Simulation summary

formula, symmetry, system, functional, result
β-B₃Si, -, "substitutional Mn on the Si site (Mn_Si) (site 1 of 2), 1 out of 16", DFT (PBEsol), net spin magnetization integrated over the cell 3 μ_B; largest atomic spin magnetic moment 2.745 μ_B
Ni3Sn-type AlLa₃, P6₃/mmc, -, TM, mean density of states in a window of roughly ±0.2 eV centred on EF 1.155 states/eV per atom
CuSO₄, -, "neutral vacant Cu site (Va_Cu) in a sheet, 24-atom host supercell", DFT (PBEsol), net spin magnetization integrated over the cell 1 μ_B; largest atomic spin magnetic moment 0.547 μ_B
AuAl, P4/nmm, "(100) surface, 10.6 Å film", DFT-LDA, WF 4.78 eV